isolated Ru adatom on Ru(0001) with in-surface Pd at a concentration of 1/4 ML by transition-state theory on PBEsol with r2SCAN+rVV10's prefactor (remark: not checked against measurements; the added element's arrangement is assumed) -> single-path hopping rate in the most favourable direction at 25 °C 2.1e-13 s⁻¹, single-path hopping rate in the most favourable direction at 100 °C 2.7e-08 s⁻¹, single-path hopping rate in the most favourable direction at 250 °C 0.018 s⁻¹, single-path hopping rate in the most favourable direction at 400 °C 31 s⁻¹
isolated Mo adatom on a pseudomorphic Co monolayer on Cu(100) by transition-state theory on PBEsol (remark: not checked against measurements; the adatom is metastable, as it's lower once it enters or rearranges the surface; the added element's arrangement is assumed) -> single-path hopping rate in the most favourable direction at 25 °C 0.0015 s⁻¹, single-path hopping rate in the most favourable direction at 100 °C 1.7 s⁻¹, single-path hopping rate in the most favourable direction at 250 °C 4800 s⁻¹, single-path hopping rate in the most favourable direction at 400 °C 400000 s⁻¹